When a (100)-oriented surface of τ4-FeAl3Si2 (space group Pbcn) (non-spin-polarized) is calculated with DFT (r2SCAN), the E_vac − EF is 4.62 eV.